Calculated properties

Within ωB97M-V/SMD//B3LYP-D4, Si–C bond cleavage in the low-k organosilicate cluster model Si(OSiH₃)₂(OH)–CH₃ by F⁻ with NH₄⁺ in aqueous solution (3 extra explicit H2O, [preassociated etchant] = 1 M, direct route, no adduct) (remark: this method missed its lab check) is found to have a gas-phase electronic part of the Gibbs energy barrier at 25 °C of 73.1 kJ/mol, a continuum solvation part of the Gibbs energy barrier at 25 °C of 52.0 kJ/mol, a zero-point part of the Gibbs energy barrier at 25 °C of -4.7 kJ/mol, a thermal enthalpy part of the Gibbs energy barrier at 25 °C of 1.7 kJ/mol and an entropic (-TΔS) part of the Gibbs energy barrier at 25 °C of 53.5 kJ/mol.